Relaxed structures from a DFT study of these cases:
- an As dangling bond (backed by two Ga and one As) with added F near the interface of Al2O3 on As-terminated GaAs(001)
- an As dangling bond (backed by two Ga and one As) near the interface of Al2O3 on As-terminated GaAs(001)

They can include metastable forms and reference structures, such as a clean host or a free molecule. Learned potentials proposed many of the starting structures, and made any amorphous part.

A periodic cell (Al56As56FGa48H3O78, charge -2), relaxed in r2SCAN:
242
Lattice="11.3358 0 0 0 11.3358 0 -0.0883 -0.3394 31.3893" pbc="T T T"
As 9.585 3.462 0.053
As 3.723 3.472 0.266
As 1.089 6.456 0.279
As 7.527 7.282 0.307
As 0.854 0.365 0.391
As 10.242 10.053 0.522
H 0.025 5.416 0.581
As 6.692 0.448 0.659
As 4.876 10.112 0.727
Ga 8.529 5.267 1.377
Ga 11.145 2.468 1.583
Ga 5.528 2.503 1.652
Ga 2.717 5.203 1.675
Ga -0.004 8.064 1.762
Ga 5.884 8.145 1.851
Ga 2.791 10.975 1.862
Ga 8.496 10.958 2.125
As 7.081 3.911 2.998
As 4.234 6.694 3.046
As 1.31 3.801 3.139
As 9.829 6.656 3.112
As 4.169 1.129 3.246
As 1.432 9.456 3.223
As 9.94 1.137 3.307
As 7.128 9.479 3.469
Ga 5.647 5.271 4.47
Ga 11.276 5.273 4.53
Ga 2.739 2.5 4.635
Ga 8.429 2.553 4.574
Ga 2.858 8.037 4.59
Ga 0.01 10.943 4.613
Ga 5.609 10.999 4.64
Ga 8.543 8.004 4.713
As 7.055 1.089 6.021
As 4.224 3.914 5.995
As 9.868 3.909 6.035
As 7.026 6.633 6.045
As 1.393 6.656 5.999
As 4.208 9.53 6.03
As 1.393 1.026 6.065
As 9.94 9.52 6.05
Ga 5.629 2.494 7.42
Ga 11.285 2.456 7.429
Ga 2.815 5.293 7.444
Ga 0.02 8.103 7.432
Ga 5.645 8.124 7.426
Ga 8.484 10.969 7.413
Ga 8.459 5.278 7.477
Ga 2.812 10.947 7.469
As 7.068 9.551 8.848
As 9.884 1.042 8.871
As 4.24 1.062 8.859
As 1.383 3.866 8.859
As 7.04 3.869 8.891
As 4.222 6.73 8.871
As 9.901 6.72 8.856
As 1.398 9.518 8.882
Ga 2.813 2.464 10.281
Ga 8.465 2.458 10.293
Ga 5.648 5.328 10.282
Ga 11.298 5.289 10.27
Ga 2.815 8.13 10.31
Ga 8.489 8.136 10.272
Ga 11.298 10.932 10.272
Ga 5.674 10.997 10.27
As 1.391 1.014 11.666
As 7.09 1.046 11.746
As 4.23 3.923 11.693
As 9.841 3.923 11.704
As 1.384 6.686 11.709
As 7.086 6.723 11.718
As 9.869 9.543 11.728
As 4.245 9.589 11.681
Ga 11.255 2.431 13.004
Ga 5.693 2.554 13.093
Ga 11.264 8.07 13.106
Ga 5.692 8.204 13.072
Ga 2.838 10.989 13.125
Ga 2.806 5.297 13.156
Ga 8.452 5.318 13.228
Ga 8.496 10.963 13.211
As 1.355 3.759 14.43
As 9.955 1.081 14.543
As 4.262 1.177 14.47
As 4.297 6.803 14.497
As 1.387 9.482 14.454
As 7.039 9.529 14.619
As 7.038 3.886 14.677
As 9.902 6.719 14.665
Ga 11.228 5.032 15.905
Ga 2.842 8.177 15.919
Ga 0.121 10.966 15.903
Ga 5.666 11.134 15.901
Ga 2.801 2.485 15.975
Ga 5.497 5.31 16.032
Ga 8.535 2.431 16.079
Ga 8.54 8.218 16.136
As 1.924 6.064 17.004
As 9.601 10.128 17.158
As 3.715 10.2 17.165
As 1.862 0.612 17.388
As 3.7 4.334 17.431
As 7.041 1.03 17.535
As 10.118 3.601 17.507
As 7.051 6.694 17.535
H 5.945 2.12 17.689
H 1.452 6.305 18.421
Al 8.706 5.219 18.628
Al 10.04 9.845 19.442
Al 4.25 10.28 19.526
O 9.729 6.128 19.736
Al 6.396 7.416 19.762
O 10.904 8.333 19.981
O 5.069 8.749 20.037
O 5.316 0.312 20.109
O 8.414 10.152 20.125
O 8.187 4.348 20.175
O 2.248 7.496 20.245
O 2.582 10.324 20.186
Al 7.274 0.128 20.343
O 2.724 1.999 20.279
O 5.474 3.27 20.435
Al 1.201 9.076 20.406
O 0.082 10.657 20.413
Al 1.483 0.58 20.457
O 5.126 6.278 20.477
O 8.246 1.617 20.578
Al 4.441 1.815 20.604
O 0.258 1.973 20.634
O 0.352 4.647 20.641
Al 7.239 3.085 20.843
O 2.846 4.694 20.821
Al 1.551 5.923 20.82
Al 3.946 7.578 20.752
O 7.735 7.766 20.841
Al 1.532 3.283 20.971
Al 9.885 4.782 20.983
Al 9.592 7.437 20.968
Al 4.595 4.718 21.165
Al 9.978 1.678 21.312
Al 7.862 9.235 21.955
O 9.687 3.283 22.091
O 7.199 10.932 22.139
O 9.73 6.077 22.23
O 9.611 8.914 22.158
O 1.083 9.053 22.176
O 1.79 0.637 22.309
O 4.399 1.739 22.37
Al 10.951 10.112 22.402
O 10.147 0.39 22.482
O 1.319 6.379 22.529
O 3.766 7.742 22.482
O 7.003 2.936 22.611
O 1.488 3.47 22.901
O 4.862 4.565 22.876
O 4.167 10.275 22.938
Al 3.424 0.419 23.066
Al 2.068 7.913 23.069
O 6.672 8.564 23.238
Al 4.93 8.836 23.339
Al 5.439 2.665 23.478
Al 8.559 3.097 23.455
Al 1.351 1.827 23.591
Al 7.487 0.246 23.781
Al 1.301 5.082 23.751
Al 9.527 5.975 23.983
O 8.635 1.556 24.212
O 11.224 10.325 24.179
O 5.997 0.983 24.386
O 8.465 4.545 24.387
Al 10.046 0.394 24.481
O 2.746 1.181 24.52
O 8.755 7.459 24.493
O 8.646 10.424 24.528
O -0.065 1.822 24.566
Al 4.629 5.122 24.628
O 2.769 5.653 24.587
O 11.099 5.379 24.686
O 2.042 8.492 24.708
O 4.948 3.372 24.98
O 6.303 6.005 25.046
Al 6.745 7.751 24.951
O 4.908 8.292 25.008
Al 9.123 8.936 25.412
Al 0.761 9.536 25.447
Al 7.512 4.968 25.897
Al 3.455 9.068 25.882
Al 5.58 0.475 26.045
O 4.277 10.648 25.977
Al 2.844 0.601 26.217
O 7.608 8.652 26.345
O 10.724 8.804 26.337
O 10.313 0.422 26.379
Al 11.219 1.955 26.357
Al 2.736 6.074 26.392
O 1.958 10.371 26.361
O 4.185 5.132 26.48
Al 10.802 5.106 26.573
O 9.008 5.675 26.588
O 1.591 1.834 26.836
Al 4.72 3.464 26.775
O 4.372 1.589 26.854
O 10.507 3.417 26.931
O 6.946 0.311 27.031
O 6.553 3.898 26.975
O 1.181 5.529 26.958
O 3.131 7.717 27.006
Al 10.369 0.006 28.105
Al 7.939 8.609 28.127
Al 11.033 8.565 28.224
O 3.743 3.285 28.39
Al 8.902 6.027 28.389
O 7.272 6.886 28.387
O 10.6 5.407 28.549
O 9.512 7.731 28.513
O 9.156 10.134 28.523
Al 1.405 2.223 28.596
O 0.352 10.224 28.611
Al 6.655 0.479 28.709
O 10.974 1.607 28.663
O 1.052 7.552 28.735
Al 4.267 1.58 28.823
Al 6.803 3.761 28.758
Al 2.941 7.716 28.818
O 8.459 4.285 28.908
Al 1.051 5.659 28.895
O 6.061 2.171 29.027
Al 10.345 3.586 29.013
O 4.987 -0.063 29.066
O 2.538 0.947 29.101
O 2.883 5.879 29.123
O 0.934 3.782 29.179
O 4.771 7.804 29.336
O 6.901 9.612 29.305
O 5.631 4.963 29.427
O 2.991 9.458 29.377
F 8.192 0.715 29.586
Al 1.778 10.709 29.574
Al 3.912 4.521 29.659
Al 6.098 6.668 29.673
Al 4.863 9.587 29.704
Al 8.352 10.31 30.217

A periodic cell (Al56As56FGa48H3O78, charge -1, net moment 1 μB), relaxed in r2SCAN:
242
Lattice="11.3358 0 0 0 11.3358 0 -0.0883 -0.3394 31.3893" pbc="T T T"
As 10.042 3.92 0.184
As 3.691 3.484 0.27
H 11.149 5.064 0.314
As 1.167 6.54 0.28
As 7.51 7.302 0.327
As 0.844 0.361 0.391
As 10.231 10.049 0.532
As 6.67 0.442 0.666
As 4.858 10.115 0.722
Ga 8.444 5.367 1.54
Ga 11.258 2.422 1.7
Ga 5.482 2.492 1.653
Ga 2.72 5.228 1.683
Ga 0.002 8.06 1.774
Ga 5.863 8.164 1.87
Ga 2.783 10.972 1.873
Ga 8.476 10.947 2.128
As 7.045 3.892 3.015
As 4.226 6.709 3.063
As 1.347 3.828 3.189
As 9.842 6.685 3.166
As 1.424 9.462 3.236
As 4.157 1.126 3.263
As 9.909 1.141 3.311
As 7.117 9.485 3.486
Ga 5.638 5.293 4.494
Ga 8.423 2.567 4.604
Ga 11.275 5.275 4.577
Ga 2.853 8.05 4.613
Ga 0.009 10.956 4.624
Ga 2.763 2.508 4.677
Ga 5.605 11.007 4.661
Ga 8.539 8.036 4.754
As 7.051 1.099 6.036
As 4.237 3.927 6.019
As 1.394 6.669 6.017
As 4.204 9.54 6.044
As 1.388 1.038 6.075
As 9.862 3.915 6.058
As 7.027 6.643 6.058
As 9.941 9.547 6.069
Ga 5.634 2.504 7.447
Ga 5.64 8.133 7.444
Ga 8.482 10.985 7.438
Ga 11.284 2.461 7.453
Ga 2.814 5.303 7.466
Ga 8.454 5.289 7.501
Ga 0.017 8.117 7.451
Ga 2.806 10.956 7.485
As 4.237 1.07 8.867
As 9.882 1.052 8.889
As 1.382 3.874 8.869
As 7.041 3.878 8.908
As 4.221 6.739 8.883
As 9.899 6.732 8.865
As 1.397 9.528 8.894
As 7.065 9.559 8.857
Ga 2.812 2.472 10.294
Ga 8.465 2.468 10.313
Ga 5.646 5.336 10.298
Ga 11.296 5.299 10.281
Ga 2.813 8.139 10.325
Ga 8.485 8.145 10.285
Ga 11.297 10.938 10.288
Ga 5.67 11.004 10.282
As 1.391 1.021 11.674
As 4.228 3.93 11.699
As 9.842 3.933 11.712
As 1.383 6.692 11.715
As 7.085 6.73 11.726
As 9.867 9.548 11.734
As 4.243 9.596 11.688
As 7.087 1.051 11.752
Ga 11.255 2.438 13.01
Ga 5.691 2.559 13.1
Ga 11.262 8.075 13.113
Ga 5.689 8.21 13.079
Ga 2.836 10.995 13.135
Ga 2.804 5.302 13.163
Ga 8.45 5.324 13.238
Ga 8.494 10.968 13.217
As 1.357 3.762 14.432
As 9.955 1.084 14.542
As 4.262 1.182 14.474
As 4.294 6.807 14.499
As 1.385 9.485 14.457
As 7.039 9.533 14.62
As 7.037 3.889 14.679
As 9.904 6.723 14.668
Ga 11.229 5.033 15.906
Ga 2.839 8.178 15.922
Ga 0.118 10.969 15.904
Ga 5.666 11.136 15.901
Ga 2.801 2.489 15.981
Ga 5.495 5.313 16.031
Ga 8.535 2.432 16.079
Ga 8.539 8.22 16.135
As 1.923 6.065 17.005
As 9.593 10.136 17.152
As 3.715 10.201 17.159
As 1.861 0.612 17.387
As 3.701 4.338 17.433
As 7.042 1.03 17.534
As 10.123 3.596 17.502
As 7.053 6.693 17.523
H 5.946 2.12 17.692
H 1.443 6.302 18.421
Al 8.707 5.217 18.611
Al 10.049 9.843 19.43
Al 4.26 10.274 19.514
O 9.737 6.126 19.713
Al 6.405 7.411 19.749
O 10.916 8.331 19.968
O 5.08 8.746 20.029
O 5.323 0.305 20.1
O 8.424 10.146 20.122
O 8.193 4.347 20.162
O 2.26 7.498 20.232
O 2.593 10.322 20.176
Al 7.281 0.125 20.324
O 2.736 1.998 20.265
Al 1.495 0.577 20.434
O 5.483 3.263 20.421
Al 1.214 9.074 20.393
O 0.089 10.654 20.405
O 5.137 6.273 20.466
O 8.257 1.612 20.566
Al 4.451 1.808 20.59
O 0.269 1.969 20.62
O 0.361 4.645 20.622
Al 3.958 7.572 20.738
Al 7.248 3.08 20.826
O 2.854 4.695 20.804
Al 1.559 5.924 20.794
O 7.745 7.762 20.828
Al 1.542 3.283 20.945
Al 9.6 7.434 20.946
Al 9.894 4.777 20.957
Al 4.603 4.713 21.145
Al 9.988 1.673 21.294
Al 7.873 9.235 21.932
O 9.699 3.28 22.073
O 9.62 8.908 22.148
O 7.204 10.93 22.127
O 9.74 6.073 22.204
O 1.095 9.053 22.164
O 1.802 0.631 22.291
O 4.412 1.728 22.359
Al 10.96 10.107 22.382
O 10.154 0.385 22.47
O 1.327 6.38 22.506
O 3.78 7.734 22.47
O 7.012 2.93 22.596
O 1.499 3.469 22.881
O 4.868 4.551 22.859
O 4.165 10.264 22.959
Al 3.432 0.414 23.051
Al 2.081 7.911 23.05
O 6.685 8.56 23.227
Al 4.943 8.826 23.327
Al 8.569 3.092 23.432
Al 5.448 2.663 23.461
Al 1.366 1.826 23.56
Al 1.313 5.081 23.718
Al 7.494 0.244 23.764
Al 9.532 5.975 23.947
O 8.645 1.555 24.199
O 11.228 10.317 24.166
O 6.009 0.977 24.387
O 8.48 4.541 24.369
Al 10.051 0.388 24.452
O 2.752 1.18 24.508
O -0.053 1.819 24.534
O 8.764 7.45 24.488
O 8.651 10.424 24.525
Al 4.639 5.116 24.604
O 2.78 5.647 24.562
O 11.107 5.382 24.661
O 2.051 8.474 24.699
Al 6.756 7.747 24.934
O 4.966 3.369 24.969
O 6.309 6 25.027
O 4.92 8.286 24.999
Al 9.132 8.934 25.396
Al 0.773 9.526 25.425
Al 7.517 4.963 25.867
Al 3.47 9.063 25.869
Al 5.6 0.47 26.044
O 4.293 10.643 25.991
Al 2.859 0.587 26.198
Al 11.241 1.953 26.304
O 7.62 8.641 26.341
O 10.735 8.804 26.329
O 1.967 10.362 26.345
O 10.325 0.435 26.369
Al 2.749 6.083 26.354
O 4.188 5.129 26.465
Al 10.813 5.122 26.521
O 9.009 5.66 26.582
O 4.383 1.587 26.849
O 1.592 1.812 26.837
Al 4.727 3.465 26.758
O 10.536 3.421 26.895
O 1.193 5.536 26.928
O 6.96 0.321 27.048
O 6.564 3.904 26.966
O 3.143 7.713 27.001
Al 10.367 0.017 28.091
Al 7.947 8.605 28.119
Al 11.049 8.564 28.203
O 3.756 3.282 28.385
Al 8.92 6.023 28.374
O 7.294 6.87 28.405
O 10.611 5.404 28.512
O 9.525 7.736 28.504
O 9.145 10.157 28.523
Al 1.41 2.211 28.587
O 0.351 10.234 28.606
Al 6.67 0.488 28.723
O 10.941 1.634 28.679
Al 6.818 3.758 28.737
O 1.059 7.544 28.726
Al 4.277 1.574 28.802
Al 1.064 5.649 28.843
Al 2.951 7.708 28.813
Al 10.361 3.563 28.862
O 8.502 4.223 28.905
O 6.074 2.176 29.035
O 5.001 -0.062 29.071
O 2.542 0.945 29.107
O 0.932 3.779 29.14
O 2.884 5.869 29.127
O 4.78 7.797 29.336
O 6.908 9.594 29.315
O 5.651 4.953 29.433
O 2.998 9.454 29.369
F 8.198 0.732 29.645
Al 1.787 10.703 29.562
Al 3.925 4.514 29.655
Al 6.104 6.661 29.678
Al 4.872 9.582 29.696
Al 8.358 10.295 30.214

A periodic cell (Al56As56FGa48H3O78), relaxed in HSE06:
242
Lattice="11.3358 0 0 0 11.3358 0 -0.0883 -0.3394 31.3893" pbc="T T T"
As 9.629 3.498 0.018
As 3.541 3.662 0.218
As 1.069 6.584 0.248
As 7.522 7.336 0.326
As 0.796 0.332 0.377
H 0.021 5.502 0.473
As 10.167 10.055 0.571
As 4.753 10.127 0.701
Ga 5.518 3.054 1.361
Ga 8.601 5.316 1.37
As 6.052 0.689 1.532
Ga 11.161 2.478 1.564
Ga 2.645 5.374 1.707
Ga 11.265 8.097 1.773
Ga 5.842 8.182 1.858
Ga 2.656 10.858 1.853
Ga 8.481 10.972 2.224
As 7.086 4.002 2.994
As 1.347 3.805 3.105
As 9.863 6.622 3.129
As 4.219 6.744 3.073
As 4.228 0.88 3.258
As 9.951 1.176 3.314
As 1.36 9.409 3.276
As 7.129 9.429 3.494
Ga 5.652 5.337 4.501
Ga 8.394 2.534 4.582
Ga 2.846 2.56 4.588
Ga 11.298 5.223 4.559
Ga 2.832 8.034 4.643
Ga 0.002 10.95 4.642
Ga 8.587 7.966 4.732
Ga 5.625 10.853 4.793
As 1.474 1.036 5.997
As 7.053 1.062 6.039
As 4.277 3.927 6.001
As 9.853 3.884 6.03
As 1.387 6.624 6.02
As 7.049 6.64 6.072
As 4.184 9.451 6.128
As 9.943 9.517 6.065
Ga -0.017 2.438 7.404
Ga 8.494 10.952 7.448
Ga 5.645 2.478 7.451
Ga 2.819 5.27 7.468
Ga 8.473 5.261 7.504
Ga 0.021 8.089 7.454
Ga 5.659 8.079 7.503
Ga 2.812 10.948 7.501
As 9.92 1.026 8.862
As 4.247 1.054 8.874
As 1.388 3.841 8.862
As 7.056 3.851 8.905
As 4.229 6.684 8.906
As 9.908 6.708 8.87
As 1.4 9.506 8.891
As 7.076 9.538 8.876
Ga 2.815 2.446 10.305
Ga 8.492 2.439 10.301
Ga -0.029 5.272 10.283
Ga 5.659 5.292 10.32
Ga 2.821 8.114 10.327
Ga 8.497 8.118 10.3
Ga 11.305 10.911 10.296
Ga 5.678 10.985 10.296
As 1.399 0.993 11.682
As 7.108 1.029 11.748
As 4.234 3.895 11.713
As 9.852 3.909 11.712
As 1.392 6.667 11.715
As 7.096 6.7 11.734
As 9.876 9.526 11.743
As 4.247 9.574 11.692
Ga 11.262 2.415 13.016
Ga 5.706 2.528 13.107
Ga 11.271 8.049 13.118
Ga 5.697 8.187 13.08
Ga 2.812 5.28 13.172
Ga 8.461 5.296 13.249
Ga 8.502 10.946 13.228
Ga 2.842 10.97 13.15
As 1.364 3.741 14.44
As 4.273 1.153 14.484
As 4.302 6.785 14.498
As 1.388 9.46 14.469
As 9.962 1.065 14.553
As 7.044 9.51 14.624
As 7.048 3.858 14.688
As 9.912 6.701 14.677
Ga 11.234 5.01 15.915
Ga 2.845 8.148 15.922
Ga 0.116 10.944 15.916
Ga 5.672 11.106 15.916
Ga 2.811 2.467 15.983
Ga 5.502 5.286 16.023
Ga 8.545 2.406 16.098
Ga 8.545 8.202 16.139
As 1.944 6.033 16.998
As 9.552 10.156 17.147
As 3.699 10.186 17.155
As 1.87 0.587 17.391
As 3.708 4.321 17.425
As 10.131 3.576 17.519
As 7.049 6.674 17.509
As 7.041 1.008 17.555
H 5.945 2.097 17.712
H 1.49 6.295 18.416
Al 8.705 5.209 18.593
Al 10.034 9.855 19.421
Al 4.24 10.269 19.506
O 9.738 6.123 19.688
Al 6.39 7.401 19.728
O 10.897 8.345 19.954
O 5.062 8.736 20.012
O 5.308 0.298 20.093
O 8.406 10.148 20.124
O 8.192 4.347 20.153
O 2.232 7.5 20.232
O 2.573 10.317 20.176
Al 7.272 0.141 20.295
O 2.732 1.998 20.265
Al 1.485 0.579 20.422
O 5.484 3.259 20.423
Al 1.187 9.085 20.397
O 0.067 10.665 20.407
O 5.122 6.269 20.455
O 8.259 1.615 20.566
Al 4.447 1.806 20.578
O 0.266 1.972 20.612
O 0.362 4.646 20.619
Al 3.937 7.565 20.711
Al 7.251 3.082 20.82
O 2.847 4.694 20.8
Al 1.554 5.921 20.793
O 7.742 7.762 20.787
Al 1.539 3.281 20.937
Al 9.893 4.774 20.922
Al 9.589 7.434 20.912
Al 4.595 4.707 21.136
Al 9.991 1.673 21.291
Al 7.871 9.253 21.861
O 9.697 3.285 22.06
O 9.604 8.914 22.138
O 7.209 10.938 22.121
O 9.739 6.072 22.166
O 1.062 9.064 22.168
O 1.791 0.636 22.282
O 4.416 1.714 22.348
O 3.763 7.74 22.443
Al 10.932 10.124 22.39
O 10.156 0.409 22.493
O 1.331 6.386 22.505
O 7.013 2.927 22.593
O 4.849 4.546 22.85
O 1.496 3.468 22.876
O 4.145 10.261 22.946
Al 3.42 0.411 23.024
Al 2.071 7.93 23.027
O 6.678 8.541 23.162
Al 4.938 8.83 23.272
Al 8.575 3.085 23.412
Al 5.457 2.625 23.452
Al 1.366 1.825 23.553
Al 1.316 5.078 23.696
Al 7.519 0.251 23.752
Al 9.537 5.96 23.892
O 8.654 1.569 24.215
O 11.197 10.323 24.191
O 6.03 0.967 24.386
O 8.487 4.536 24.352
O 8.77 7.422 24.449
Al 10.064 0.427 24.519
O 2.759 1.17 24.486
O -0.022 1.837 24.571
Al 4.603 5.084 24.581
O 11.101 5.385 24.631
O 2.763 5.631 24.577
O 8.654 10.443 24.565
O 2.047 8.494 24.68
Al 6.738 7.7 24.818
O 4.964 3.354 24.947
O 4.925 8.277 24.941
O 6.285 5.967 25.006
Al 9.123 8.917 25.34
Al 0.77 9.534 25.422
Al 7.495 4.925 25.819
Al 3.478 9.059 25.809
Al 5.631 0.421 26.041
O 4.277 10.64 25.956
Al 2.879 0.582 26.17
O 7.58 8.541 26.249
Al 0.001 2.019 26.348
O 10.712 8.785 26.322
O 10.364 0.533 26.442
Al 2.737 6.083 26.365
O 1.947 10.374 26.356
O 4.147 5.078 26.47
Al 10.826 5.149 26.463
O 8.996 5.637 26.58
Al 4.728 3.425 26.72
O 4.445 1.566 26.841
O 1.716 1.896 26.8
O 10.632 3.493 26.938
O 1.136 5.658 26.934
O 6.957 0.204 27.043
O 6.551 3.882 26.956
O 3.168 7.727 26.962
Al 7.73 8.4 27.975
Al 10.372 0.313 28.205
Al 11.058 8.719 28.167
O 3.749 3.207 28.402
Al 8.838 5.669 28.356
Al 1.701 2.386 28.542
O 7.428 6.726 28.466
O 10.551 5.539 28.625
O 0.243 10.368 28.634
O 11.203 1.795 28.693
Al 6.805 3.641 28.725
O 1.021 7.661 28.691
O 9.354 8.668 28.683
Al 6.938 0.301 28.784
Al 4.429 1.459 28.756
Al 2.964 7.763 28.758
O 8.835 0.001 28.912
O 8.488 4.044 28.862
Al 1.039 5.781 28.856
Al 10.545 3.555 29.021
O 2.883 5.945 29.035
O 5.134 -0.139 29.052
O 2.645 0.95 29.09
O 6.195 2.044 29.062
O 1.057 3.93 29.119
O 6.932 9.421 29.142
O 4.816 7.771 29.312
O 3.01 9.478 29.341
O 5.651 4.908 29.396
Al 1.791 10.758 29.529
Al 3.888 4.564 29.568
Al 6.12 6.609 29.727
Al 4.929 9.56 29.652
Al 8.543 9.927 29.997
F 7.344 -0.152 30.689

A periodic cell (Al56As56FGa48H3O78), relaxed in HSE06:
242
Lattice="11.3358 0 0 0 11.3358 0 -0.0883 -0.3394 31.3893" pbc="T T T"
As 3.502 3.635 0.233
As 1.079 6.602 0.252
As 7.496 7.344 0.302
As 0.75 0.335 0.359
H 0.023 5.516 0.425
As 10.142 10.03 0.592
As 4.716 10.141 0.739
Ga 8.561 5.315 1.341
Ga 5.483 3.064 1.375
Ga 11.111 2.482 1.547
As 5.997 0.703 1.599
Ga 2.615 5.36 1.719
Ga 11.261 8.036 1.823
Ga 5.817 8.161 1.846
Ga 2.602 10.862 1.855
Ga 8.444 10.956 2.281
As 7.06 4.007 2.998
As 1.306 3.795 3.108
As 9.812 6.596 3.14
As 4.19 6.736 3.077
As 4.166 0.862 3.298
As 9.925 1.178 3.318
As 1.321 9.413 3.289
As 7.08 9.405 3.51
Ga 5.625 5.335 4.511
Ga 8.36 2.532 4.587
Ga 2.806 2.563 4.603
Ga 11.264 5.21 4.569
Ga 2.804 8.028 4.647
Ga 8.555 7.956 4.746
Ga 11.303 10.952 4.66
Ga 5.585 10.837 4.817
As 1.444 1.033 6.012
As 7.022 1.055 6.042
As 4.248 3.926 6.008
As 9.821 3.874 6.042
As 1.356 6.618 6.022
As 7.02 6.632 6.087
As 4.148 9.436 6.147
As 9.911 9.512 6.072
Ga 11.291 2.433 7.42
Ga 5.617 2.475 7.457
Ga 2.791 5.27 7.476
Ga 8.448 5.255 7.518
Ga -0.005 8.085 7.461
Ga 5.633 8.071 7.52
Ga 2.783 10.944 7.516
Ga 8.464 10.95 7.458
As 9.893 1.021 8.872
As 4.223 1.05 8.882
As 1.364 3.839 8.869
As 7.03 3.845 8.914
As 4.202 6.678 8.918
As 9.885 6.704 8.877
As 1.373 9.501 8.901
As 7.051 9.535 8.885
Ga 2.795 2.447 10.313
Ga 8.47 2.437 10.312
Ga 5.638 5.289 10.33
Ga 11.287 5.272 10.293
Ga 2.799 8.113 10.338
Ga 8.477 8.117 10.309
Ga 11.282 10.909 10.307
Ga 5.658 10.985 10.306
As 1.38 0.992 11.687
As 4.215 3.893 11.722
As 9.833 3.909 11.718
As 1.374 6.666 11.725
As 7.076 6.698 11.739
As 4.228 9.573 11.7
As 7.089 1.028 11.758
As 9.857 9.524 11.752
Ga 11.247 2.417 13.022
Ga 5.691 2.53 13.116
Ga 11.256 8.05 13.128
Ga 5.683 8.189 13.088
Ga 2.799 5.282 13.182
Ga 8.487 10.947 13.238
Ga 2.827 10.972 13.157
Ga 8.445 5.298 13.257
As 1.35 3.741 14.444
As 4.259 1.155 14.491
As 4.292 6.787 14.506
As 1.377 9.461 14.474
As 9.95 1.066 14.558
As 7.032 9.51 14.632
As 7.035 3.86 14.695
As 9.899 6.702 14.682
Ga 11.225 5.013 15.92
Ga 2.836 8.152 15.93
Ga 0.108 10.946 15.92
Ga 5.662 11.109 15.921
Ga 2.798 2.47 15.99
Ga 5.496 5.293 16.036
Ga 8.537 2.411 16.104
Ga 8.538 8.204 16.148
As 1.933 6.038 17.002
As 3.693 10.189 17.161
As 9.547 10.157 17.151
As 1.862 0.589 17.396
As 3.696 4.326 17.431
As 10.128 3.577 17.524
As 7.055 6.672 17.519
As 7.037 1.01 17.553
H 5.942 2.1 17.715
H 1.475 6.305 18.416
Al 8.718 5.216 18.611
Al 10.046 9.859 19.425
Al 4.253 10.276 19.512
O 9.756 6.13 19.701
Al 6.407 7.409 19.738
O 10.914 8.351 19.95
O 5.076 8.742 20.01
O 5.319 0.307 20.092
O 8.418 10.157 20.12
O 8.205 4.362 20.169
O 2.248 7.501 20.231
O 2.585 10.325 20.175
Al 7.286 0.151 20.297
O 2.745 2.006 20.263
Al 1.497 0.589 20.423
O 5.5 3.266 20.426
Al 1.203 9.088 20.395
O 0.081 10.671 20.409
O 5.14 6.275 20.46
O 8.272 1.628 20.556
Al 4.46 1.815 20.581
O 0.278 1.984 20.611
O 0.379 4.654 20.631
Al 3.952 7.569 20.71
Al 7.267 3.092 20.828
O 2.867 4.7 20.814
Al 1.573 5.926 20.81
O 7.763 7.771 20.791
Al 1.554 3.287 20.95
Al 9.909 4.787 20.944
Al 9.61 7.443 20.926
Al 4.615 4.713 21.146
Al 10 1.692 21.288
Al 7.891 9.265 21.865
O 9.708 3.296 22.07
O 9.626 8.931 22.134
O 7.225 10.95 22.114
O 9.758 6.086 22.186
O 1.079 9.068 22.164
O 1.802 0.649 22.281
O 4.426 1.727 22.349
O 3.781 7.751 22.439
Al 10.956 10.147 22.377
O 10.16 0.424 22.481
O 1.353 6.395 22.519
O 7.035 2.93 22.598
O 1.512 3.473 22.886
O 4.885 4.545 22.856
O 4.163 10.272 22.932
Al 3.432 0.419 23.022
Al 2.093 7.943 23.027
O 6.695 8.559 23.159
Al 4.957 8.843 23.266
Al 8.59 3.1 23.431
Al 5.477 2.634 23.451
Al 1.374 1.829 23.564
Al 7.54 0.258 23.745
Al 1.342 5.085 23.712
Al 9.556 5.969 23.919
O 8.667 1.576 24.22
O 11.253 10.377 24.163
O 6.042 0.961 24.37
O 8.51 4.545 24.379
O 8.765 7.436 24.442
Al 10.079 0.436 24.501
O 2.768 1.166 24.489
O 8.688 10.447 24.538
O -0.015 1.847 24.581
Al 4.656 5.085 24.59
O 11.128 5.39 24.644
O 2.811 5.637 24.566
O 2.079 8.528 24.675
Al 6.763 7.715 24.821
O 4.945 8.282 24.933
O 5 3.35 24.955
O 6.318 5.98 25.019
Al 9.131 8.923 25.335
Al 0.799 9.577 25.403
Al 3.507 9.048 25.805
Al 7.545 4.969 25.87
O 4.283 10.637 25.949
Al 5.638 0.416 26.016
Al 2.887 0.586 26.175
O 7.586 8.596 26.247
Al 2.783 6.068 26.345
O 10.744 8.809 26.263
O 10.36 0.511 26.437
Al -0.005 2.003 26.361
O 1.95 10.389 26.392
O 4.192 5.073 26.475
Al 10.841 5.142 26.488
O 9.05 5.698 26.575
Al 4.783 3.425 26.731
O 4.462 1.559 26.834
O 1.716 1.891 26.801
O 10.61 3.474 26.942
O 1.2 5.594 26.905
O 6.978 0.198 27.005
O 6.593 3.893 26.964
O 3.199 7.714 26.954
Al 7.75 8.375 27.978
Al 11.071 8.569 28.086
Al 10.367 0.266 28.193
O 3.781 3.189 28.409
Al 8.943 5.995 28.368
O 7.265 6.723 28.36
O 9.443 7.953 28.424
Al 1.67 2.344 28.548
O 10.643 5.499 28.563
O 1.077 7.601 28.649
O 0.155 10.25 28.633
Al 6.94 0.33 28.727
Al 4.443 1.465 28.737
O 11.193 1.755 28.674
Al 6.875 3.718 28.734
Al 2.963 7.741 28.746
Al 1.101 5.719 28.805
O 8.846 -0.047 28.943
O 8.523 4.278 28.877
O 5.15 -0.15 29.032
O 6.241 2.074 29.01
Al 10.502 3.615 28.958
O 2.634 0.915 29.079
O 1.07 3.89 29.127
O 2.923 5.92 29.052
O 7.106 9.441 29.201
O 4.793 7.833 29.329
O 2.945 9.474 29.344
O 5.646 4.902 29.44
Al 1.713 10.739 29.493
Al 3.903 4.526 29.587
Al 6.083 6.624 29.685
Al 4.772 9.605 29.701
Al 8.398 10.141 30.242
F 7.249 0.061 30.705
As 9.519 3.176 31.372
